Zn2STe in P-4m2, -1% biaxial strain in the (001) plane by GGA-PBE → volume per atom 24.4 Å³/atom